Relaxed structures from a DFT study of these cases:
- a Si dangling bond (backed by two Si and one Ge, a centre of the Pb family) with added OH near the interface of SiO2 on Si0.75Ge0.25(001) strained to Si
- a Si dangling bond (backed by two Si and one Ge, a centre of the Pb family) near the interface of SiO2 on Si0.75Ge0.25(001) strained to Si

They can include metastable forms and reference structures, such as a clean host or a free molecule. Learned potentials proposed many of the starting structures, and made any amorphous part.

A periodic cell (Ge20H6O70Si113), relaxed in r2SCAN:
209
Lattice="10.8886 0 0 0 10.8886 0 0.5327 0.1803 30.2467" pbc="T T T"
O 8.341 2.7 0.248
O 2.83 8.188 0.156
Si 4.417 4.105 0.635
Si 1.673 7.092 0.599
Si 3.951 9.31 0.632
Si 1.296 1.27 0.71
Si 9.158 9.093 0.749
Si 7.263 1.556 0.761
Si 9.456 3.769 0.84
Si 7.467 7.369 0.761
Si 2.828 5.405 1.848
Si 5.595 8.195 1.944
Si 2.841 0.032 1.972
Si 8.335 5.515 1.969
Si 0.111 8.193 1.969
Si 5.696 2.76 2.052
Si 8.304 10.841 2.095
Si 0.06 2.596 2.179
Si 4.228 1.396 3.326
Si 1.514 4.062 3.318
Si 4.217 6.768 3.261
Si 1.483 9.546 3.345
Si 7.012 4.142 3.397
Si 9.714 6.798 3.377
Si 6.865 9.543 3.409
Si 9.624 1.269 3.521
Si 2.889 2.753 4.711
Ge 5.547 5.439 4.745
Si 2.883 8.165 4.655
Si 8.31 8.18 4.711
Si 8.323 2.749 4.781
Ge 0.153 5.403 4.761
Ge 0.136 10.813 4.842
Ge 5.521 10.904 4.79
Ge 1.548 6.828 6.131
Ge 6.957 6.833 6.146
Si 4.166 9.494 6.142
Ge 1.53 1.39 6.151
Ge 6.942 1.404 6.178
Si 4.203 4.072 6.158
Si 9.674 4.053 6.181
Si 9.622 9.47 6.193
Si 2.881 5.441 7.543
Si 8.315 5.424 7.524
Si 11.016 8.147 7.534
Si 5.556 8.187 7.53
Si 2.854 10.868 7.532
Si 8.304 10.88 7.548
Si 0.138 2.721 7.56
Si 5.559 2.751 7.552
Si 4.192 1.377 8.874
Si 9.649 1.365 8.919
Si 1.524 4.066 8.898
Si 6.959 4.079 8.903
Si 4.217 6.825 8.913
Si 9.662 6.785 8.885
Si 1.489 9.509 8.89
Si 6.927 9.53 8.897
Si 8.306 8.158 10.224
Si 2.892 2.737 10.278
Si 8.309 2.741 10.296
Ge 5.582 5.432 10.297
Ge 11.015 5.4 10.277
Si 2.862 8.196 10.278
Ge 5.53 10.904 10.269
Ge 11.007 10.857 10.299
Si 9.606 9.472 11.649
Ge 1.543 1.368 11.687
Ge 6.891 1.413 11.701
Si 4.227 4.066 11.706
Si 9.666 4.058 11.709
Ge 1.525 6.791 11.679
Ge 6.986 6.827 11.701
Si 4.174 9.564 11.689
Si 10.953 8.109 13.013
Si 5.566 8.232 13.004
Si 8.22 10.819 12.981
Si 11.045 2.712 13.056
Si 2.92 5.434 13.082
Si 8.346 5.428 13.1
Si 2.87 10.903 13.143
Si 5.542 2.774 13.172
Si 9.597 1.282 14.244
Si 1.431 9.437 14.331
Si 1.564 4.051 14.416
Si 4.279 6.893 14.389
Si 6.888 9.522 14.435
Si 6.987 4.128 14.505
Si 9.663 6.801 14.494
Si 4.194 1.409 14.579
Si 10.897 10.763 15.583
Si 8.385 2.651 15.709
Si 2.815 8.171 15.725
Ge 11.102 5.417 15.817
Ge 5.782 5.732 15.845
Si 8.298 8.222 15.802
Ge 5.583 10.896 15.926
Si 3.029 2.966 15.957
O 1.033 0.972 16.235
Si 10.077 3.64 16.989
Si 4.217 4.597 17.086
Si 1.825 6.573 17.129
Si 9.438 9.76 17.106
Si 7.309 1.155 17.153
Si 3.973 9.59 17.155
Si 0.803 2.025 17.441
O 2.318 2.628 17.462
Ge 6.983 7.155 17.491
O 3.04 5.605 17.655
O 8.38 10.902 17.659
O 2.899 10.526 18.002
H 9.636 4.019 18.341
O 5.027 3.975 18.356
O 10.001 8.959 18.426
O 6.804 2 18.459
O 1.115 7.202 18.451
Si 5.393 8.522 18.62
H 3.247 0.183 18.715
O 11.181 1.21 18.746
Si 6.329 3.402 19.114
O 7.559 4.464 19.166
O 9.607 6.415 19.221
Si 10.647 7.672 19.18
Si 8.027 6.017 19.391
O 5.962 9.839 19.46
O 4.827 7.498 19.784
Si 10.911 1.249 20.336
O 5.848 3.112 20.615
O 9.325 1.195 20.716
O 11.06 8.146 20.671
O 0.67 2.62 20.864
O 4.646 0.787 20.966
O 7.741 6.324 20.975
Si 5.653 10.407 20.95
O 0.699 10.797 20.966
O 3.254 2.959 21.231
Si 4.59 7.665 21.383
Si 4.715 2.339 21.457
O 1.6 4.978 21.608
Si 10.937 9.455 21.61
O 7.035 10.919 21.586
O 3.058 7.271 21.712
Si 8.597 0.267 21.841
Si 1.777 3.357 21.773
O 4.941 9.204 21.779
O 9.352 9.723 21.849
O 5.534 6.683 22.242
Si 7.029 6.102 22.42
Si 2.336 6.081 22.536
O 6.989 4.539 22.869
O 5.209 2.505 22.992
O 0.783 9.188 23.015
O 8.754 0.97 23.28
O 1.501 2.837 23.275
O 3.468 5.246 23.339
O 1.341 6.707 23.637
O 7.739 6.949 23.604
Si 6.202 3.485 23.828
H 1.95 3.244 24.024
Si 0.676 8.075 24.179
O 10.035 7.758 24.507
Si 8.098 1.201 24.731
O 7.203 2.549 24.68
O 5.332 4.348 24.887
Si 3.917 5.115 24.876
Si 8.602 7.212 24.946
O 7.201 10.786 25.14
O 2.742 4.205 25.535
O 1.393 8.618 25.502
O 4.048 6.568 25.557
O 9.322 1.434 25.76
O 8.748 5.806 25.753
O 7.96 8.351 25.913
O 5.444 8.824 25.943
Si 6.89 9.548 26.15
H 2.845 10.604 26.099
O 0.763 2.686 26.389
Si 4.549 7.657 26.649
Si 2.159 9.438 26.665
Si 2.038 3.567 26.843
Si 10.162 2.232 26.879
O 9.366 3.607 27.229
Si 8.982 5.186 27.231
O 3.259 8.399 27.291
O 3.126 2.621 27.569
O 5.298 4.154 27.65
O 6.931 10.182 27.647
O 1.636 4.785 27.815
O 5.41 6.834 27.758
O 1.094 9.952 27.774
O 10.191 6.031 27.935
O 5.379 1.448 27.969
O 10.359 1.188 28.109
O 7.612 5.363 28.061
Si 4.577 2.822 28.248
Si 6.029 5.447 28.33
Si 6.163 0.235 28.718
Si 0.592 5.534 28.791
Si 11.033 10.764 28.801
O 9.925 9.745 29.416
O 1.394 6.739 29.51
O 5.114 10.198 29.537
H 7.715 7.319 29.572
O 7.234 0.938 29.696
O 4.427 3.118 29.835
O 10.932 4.457 29.856
O 5.771 5.366 29.936
H 2.352 2.403 29.974
O 0.98 0.335 30.102

A periodic cell (Ge20H6O70Si113), relaxed in r2SCAN:
209
Lattice="10.8886 0 0 0 10.8886 0 0.5327 0.1803 30.2467" pbc="T T T"
O 2.827 8.203 0.144
O 8.342 2.717 0.237
Si 4.405 4.117 0.63
Si 1.666 7.11 0.583
Si 3.951 9.323 0.621
Si 1.295 1.284 0.696
Si 7.265 1.571 0.748
Si 9.159 9.108 0.741
Si 9.455 3.787 0.83
Si 7.465 7.387 0.751
Si 2.819 5.423 1.837
Si 5.594 8.212 1.936
Si 2.845 0.054 1.956
Si 5.699 2.782 2.04
Si 8.335 5.536 1.958
Si 0.112 8.216 1.96
Si 8.308 10.861 2.084
Si 0.06 2.614 2.167
Si 4.214 6.787 3.25
Si 4.23 1.421 3.312
Si 1.509 4.083 3.309
Si 1.486 9.575 3.334
Si 7.011 4.167 3.386
Si 9.713 6.823 3.365
Si 6.865 9.566 3.397
Si 9.625 1.292 3.512
Si 2.886 8.193 4.642
Si 2.892 2.779 4.698
Ge 0.153 5.432 4.747
Ge 5.548 5.466 4.737
Si 8.313 8.208 4.701
Ge 5.525 0.043 4.775
Si 8.325 2.778 4.767
Ge 0.144 10.846 4.837
Si 4.201 4.1 6.147
Ge 1.547 6.859 6.116
Ge 6.959 6.864 6.137
Si 4.171 9.525 6.127
Ge 1.539 1.427 6.15
Ge 6.943 1.434 6.162
Si 9.672 4.089 6.163
Si 9.625 9.502 6.181
Si 0.142 2.773 7.545
Si 5.562 2.78 7.538
Si 2.881 5.476 7.527
Si 8.322 5.459 7.514
Si 0.132 8.181 7.522
Si 5.562 8.226 7.518
Si 2.867 10.897 7.525
Si 8.309 10.918 7.532
Si 4.207 1.405 8.869
Si 9.659 1.411 8.892
Si 1.514 4.126 8.895
Si 6.963 4.111 8.883
Si 9.667 6.827 8.879
Si 4.215 6.863 8.891
Si 1.496 9.54 8.88
Si 6.936 9.57 8.886
Si 2.881 2.771 10.24
Si 8.319 8.206 10.216
Si 8.322 2.78 10.271
Ge 5.586 5.475 10.263
Ge 11.024 5.477 10.301
Si 2.868 8.226 10.272
Ge 5.554 10.94 10.277
Ge 11.014 10.905 10.268
Si 4.211 4.108 11.641
Si 9.625 9.534 11.631
Ge 1.547 1.405 11.664
Ge 6.944 1.442 11.7
Si 9.658 4.11 11.689
Ge 1.526 6.88 11.733
Ge 6.98 6.874 11.671
Si 4.183 9.587 11.678
Si 11.039 2.752 13.019
Si 5.57 8.258 13.004
Si 8.277 10.855 13.012
Si 5.542 2.824 13.075
Si 2.932 5.453 13.063
Si 8.339 5.494 13.071
Si 10.986 8.279 13.067
Si 2.886 10.943 13.118
Si 9.661 1.332 14.284
Si 1.562 4.059 14.38
Si 6.92 4.186 14.417
Si 4.268 6.91 14.379
Si 9.659 6.905 14.432
Si 6.908 9.541 14.434
Si 4.25 1.439 14.488
Si 1.459 9.614 14.464
Si 8.274 2.678 15.573
Ge 11.111 5.509 15.678
Si 2.826 8.188 15.728
Si 8.269 8.215 15.834
Si 10.936 10.962 15.796
Si 2.985 2.862 15.881
Ge 5.706 5.692 15.858
Ge 5.586 10.92 15.895
Si 9.749 3.971 16.768
Si 7.289 1.202 17.12
Si 4.125 4.526 17.099
Si 1.782 6.588 17.104
Si 4.027 9.581 17.142
Si 9.401 9.774 17.117
O 2.266 2.043 17.169
Si 0.708 1.592 17.431
Ge 6.961 7.094 17.508
O 10.731 2.95 17.588
O 2.931 5.532 17.626
O 8.364 10.955 17.633
H 8.957 4.76 17.698
H 2.993 0.558 17.903
O 3.026 10.495 18.076
O 6.795 2.055 18.418
O 4.962 3.968 18.384
O 1.062 7.219 18.416
O 9.951 8.974 18.446
Si 5.389 8.486 18.63
O 0.496 0.854 18.85
Si 6.273 3.4 19.15
Si 10.625 7.696 19.202
O 7.486 4.466 19.312
O 9.593 6.436 19.289
Si 8.017 6.011 19.448
O 5.982 9.769 19.491
O 4.745 7.466 19.758
Si 10.982 1.108 20.392
O 5.785 3.031 20.624
O 9.373 1.031 20.683
O 11.094 8.161 20.678
O 0.652 2.548 20.834
O 7.747 6.372 21.025
Si 5.669 10.319 20.989
O 4.674 0.696 21.07
O 0.767 10.762 21.203
O 3.223 2.841 21.289
Si 4.542 7.595 21.368
Si 4.696 2.252 21.512
O 1.602 4.898 21.59
O 7.075 10.791 21.607
O 3.013 7.208 21.727
Si 10.985 9.387 21.727
Si 1.74 3.276 21.774
O 4.949 9.106 21.8
Si 8.63 0.177 21.859
O 9.399 9.645 21.982
O 5.475 6.567 22.184
Si 6.986 6.072 22.43
Si 2.327 5.988 22.541
O 7.002 4.5 22.851
O 5.216 2.471 23.032
O 0.833 9.038 23.111
O 8.758 0.981 23.25
O 1.411 2.795 23.281
O 3.48 5.164 23.324
O 1.335 6.551 23.681
O 7.597 6.93 23.662
Si 6.22 3.462 23.835
H 1.879 3.188 24.024
Si 0.644 7.9 24.235
O 9.98 7.595 24.434
Si 8.125 1.193 24.714
O 7.229 2.54 24.694
O 5.363 4.344 24.891
Si 3.938 5.092 24.863
Si 8.538 7.159 24.955
O 7.237 10.773 25.126
O 4.068 6.566 25.509
O 2.77 4.198 25.55
O 1.268 8.39 25.629
O 9.359 1.419 25.735
O 8.662 5.759 25.775
O 7.993 8.347 25.925
O 5.472 8.817 25.919
H 2.711 10.458 25.914
Si 6.915 9.543 26.14
O 0.771 2.701 26.385
Si 4.573 7.646 26.61
Si 2.108 9.335 26.64
Si 2.05 3.57 26.849
Si 10.177 2.22 26.866
O 9.36 3.577 27.234
Si 8.965 5.153 27.244
O 3.285 8.383 27.263
O 3.123 2.612 27.582
O 6.941 10.186 27.635
O 5.298 4.148 27.65
O 5.44 6.821 27.714
O 1.652 4.791 27.822
O 1.127 9.931 27.785
O 10.191 6.013 27.902
O 5.382 1.447 27.964
O 10.385 1.171 28.09
O 7.621 5.325 28.119
Si 4.578 2.817 28.25
Si 6.03 5.44 28.327
Si 6.173 0.236 28.708
Si 0.591 5.544 28.775
Si 11.053 10.753 28.793
O 9.935 9.745 29.406
O 1.38 6.761 29.495
O 5.125 10.199 29.528
H 7.711 7.339 29.562
O 7.24 0.944 29.688
O 4.431 3.116 29.839
O 10.932 4.478 29.85
O 5.735 5.391 29.928
H 2.337 2.42 29.956
O 0.989 0.335 30.098

A periodic cell (Ge20H6O70Si113), relaxed in HSE06:
209
Lattice="10.8886 0 0 0 10.8886 0 0.5327 0.1803 30.2467" pbc="T T T"
O 2.834 8.194 0.174
O 8.339 2.715 0.271
Si 4.411 4.122 0.645
Si 1.675 7.1 0.607
Si 3.955 9.314 0.645
Si 1.297 1.274 0.714
Si 7.265 1.566 0.769
Si 7.474 7.384 0.784
Si 9.169 9.106 0.764
Si 9.454 3.781 0.858
Si 2.831 5.424 1.861
Si 2.84 0.039 1.976
Si 8.337 5.53 1.985
Si 0.117 8.207 1.978
Si 5.6 8.207 1.958
Si 5.695 2.775 2.054
Si 8.31 10.857 2.101
Si 0.066 2.606 2.183
Si 4.225 1.414 3.322
Si 1.516 4.078 3.32
Si 4.219 6.786 3.27
Si 7.008 4.159 3.401
Si 9.715 6.819 3.382
Si 1.486 9.563 3.353
Si 6.87 9.562 3.411
Si 9.627 1.288 3.526
Si 2.894 2.775 4.708
Si 2.889 8.187 4.657
Si 8.315 8.205 4.711
Ge 5.523 0.04 4.784
Si 8.326 2.773 4.776
Ge 0.158 5.425 4.757
Ge 5.55 5.461 4.751
Ge 0.144 10.839 4.85
Ge 1.549 6.853 6.126
Ge 6.961 6.862 6.147
Si 4.171 9.521 6.137
Ge 1.539 1.423 6.159
Ge 6.943 1.43 6.17
Si 4.2 4.095 6.157
Si 9.672 4.083 6.171
Si 9.623 9.497 6.192
Si 5.561 2.778 7.543
Si 2.881 5.47 7.535
Si 8.325 5.455 7.519
Si 5.561 8.224 7.524
Si 11.019 8.176 7.527
Si 2.868 10.893 7.531
Si 8.308 10.913 7.538
Si 0.139 2.768 7.552
Si 4.207 1.402 8.87
Si 9.655 1.407 8.895
Si 1.513 4.121 8.897
Si 6.964 4.107 8.883
Si 9.666 6.824 8.88
Si 4.213 6.861 8.893
Si 1.493 9.538 8.879
Si 6.934 9.566 8.89
Si 2.878 2.764 10.235
Si 8.318 8.203 10.213
Si 8.32 2.778 10.27
Ge 5.586 5.472 10.26
Ge 11.024 5.474 10.3
Si 2.865 8.227 10.267
Ge 5.555 10.94 10.28
Ge 11.008 10.898 10.269
Si 4.208 4.1 11.631
Si 9.616 9.529 11.634
Ge 1.543 1.4 11.66
Ge 6.945 1.443 11.705
Si 9.655 4.106 11.685
Ge 1.523 6.884 11.726
Ge 6.979 6.872 11.667
Si 4.176 9.588 11.673
Si 11.035 2.748 13.009
Si 2.931 5.452 13.04
Si 5.567 8.263 12.991
Si 8.276 10.853 13.019
Si 5.532 2.821 13.072
Si 8.336 5.488 13.063
Si 10.978 8.275 13.066
Si 2.88 10.938 13.113
Si 9.669 1.328 14.285
Si 1.566 4.062 14.349
Si 6.915 4.185 14.405
Si 4.27 6.902 14.351
Si 9.651 6.896 14.427
Si 6.892 9.544 14.43
Si 4.237 1.437 14.481
Si 1.45 9.613 14.457
Si 8.264 2.671 15.553
Ge 11.102 5.482 15.661
Si 2.81 8.154 15.691
Ge 5.711 5.706 15.843
Si 8.262 8.221 15.814
Si 10.953 10.969 15.804
Si 2.979 2.879 15.857
Ge 5.555 10.915 15.898
Si 9.74 3.946 16.764
Si 7.276 1.198 17.1
O 2.247 2.133 17.147
Si 4.124 4.533 17.067
Si 1.769 6.568 17.082
Si 3.979 9.542 17.115
Si 9.396 9.781 17.089
Si 0.744 1.598 17.437
Ge 6.953 7.111 17.498
O 10.68 2.902 17.59
O 2.93 5.532 17.605
O 8.352 10.952 17.605
H 8.959 4.763 17.685
O 2.787 10.374 17.898
O 4.964 3.969 18.346
O 6.792 2.061 18.395
O 1.043 7.206 18.385
O 9.943 8.97 18.41
Si 5.367 8.495 18.626
H 3.011 10.938 18.64
O 0.556 0.889 18.879
Si 6.267 3.405 19.119
Si 10.617 7.701 19.173
O 7.476 4.472 19.286
O 9.58 6.45 19.285
Si 8.009 6.012 19.438
O 5.94 9.795 19.473
O 4.754 7.484 19.775
Si 10.984 1.14 20.401
O 5.767 3.04 20.591
O 11.1 8.189 20.636
O 9.376 1.06 20.683
O 0.639 2.576 20.868
O 4.652 0.709 21.029
O 7.742 6.35 21.019
Si 5.663 10.34 20.975
O 0.758 10.783 21.204
O 3.212 2.851 21.281
Si 4.558 7.617 21.382
Si 4.686 2.265 21.485
O 1.612 4.919 21.616
O 7.068 10.826 21.572
O 3.034 7.222 21.742
Si 10.97 9.4 21.695
Si 8.626 0.19 21.839
Si 1.741 3.298 21.791
O 4.95 9.137 21.799
O 9.382 9.652 21.927
O 5.502 6.615 22.211
Si 7.001 6.077 22.435
Si 2.339 6.012 22.559
O 6.976 4.508 22.859
O 5.215 2.466 23
O 0.801 9.049 23.082
O 8.752 0.95 23.251
O 1.434 2.81 23.297
O 3.486 5.189 23.346
O 1.346 6.587 23.687
O 7.653 6.915 23.656
Si 6.205 3.451 23.825
H 1.887 3.215 24.04
Si 0.653 7.937 24.232
O 10.003 7.621 24.485
Si 8.122 1.185 24.711
O 7.219 2.524 24.665
O 5.338 4.299 24.896
Si 3.935 5.085 24.883
Si 8.558 7.165 24.97
O 7.237 10.774 25.147
O 4.094 6.546 25.539
O 2.75 4.208 25.561
O 1.31 8.465 25.592
O 9.355 1.437 25.723
O 8.684 5.771 25.794
O 7.983 8.348 25.925
O 5.471 8.812 25.944
H 2.763 10.502 25.988
Si 6.91 9.543 26.157
O 0.774 2.69 26.405
Si 4.578 7.638 26.634
Si 2.13 9.36 26.658
Si 10.174 2.216 26.867
Si 2.047 3.568 26.863
O 9.366 3.577 27.238
Si 8.975 5.153 27.259
O 3.281 8.372 27.269
O 3.134 2.623 27.586
O 6.929 10.189 27.65
O 5.316 4.144 27.67
O 5.44 6.817 27.743
O 1.643 4.775 27.844
O 1.124 9.925 27.795
O 10.197 6.004 27.93
O 5.376 1.448 28.001
O 10.368 1.149 28.075
O 7.627 5.33 28.124
Si 4.581 2.824 28.269
Si 6.04 5.438 28.347
Si 6.171 0.235 28.733
Si 0.594 5.532 28.804
Si 11.049 10.749 28.798
O 9.945 9.74 29.43
O 1.393 6.737 29.525
H 7.725 7.328 29.597
O 5.133 10.196 29.559
O 7.24 0.942 29.709
O 4.418 3.138 29.85
O 10.928 4.475 29.88
O 5.753 5.385 29.945
H 2.372 2.406 29.992
O 0.982 0.355 30.092
